Simulation summary

Q: What does GGA-PBEsol give for a (101) slab of chromium mononitride (CrN) (space group I4/m, No. 87) (8.5 Å slab)?
A: The work function is 4.2 eV.

Task: estimate the HSE result for a (11-20) slab of CuSnSb (space group P3m1, No. 156) (6.1 Å slab).
Answer: work function 4.5 eV

Task: estimate the r²SCAN result for a (100) film of SrMg2Ag4 (roughly 11 angstroms thick, using the ordered phase's crystallographic axes, outermost silver atoms replaced by gold).
Answer: work function 4.2 eV

Q: What does r²SCAN give for a (10-10) film of V6Au (around 10 Å thick, {541} surface in the parent cubic setting)?
A: The work function is 4.3 eV.

Q: What does WC give for a (010) film of Mn2Ag2AlS6 (about 10 Å thick (on the ordered crystal's own axes), with Te for the outermost S)?
A: The work function is 4.8 eV.

Q: What does HSE give for the (100) surface of Ca5Ag (space group C2/m) (12.1 Å film)?
A: The work function is 2.9 eV.

Q: What does r²SCAN give for a (100) slab of Ba2In (space group Pnma, No. 62) (15.7 Å slab)?
A: The work function is 2.2 eV.

Q: What does r²SCAN give for the (100) surface of BaGaAl (space group P4/nmm) (11.1 Å film)?
A: The work function is 2.7 eV.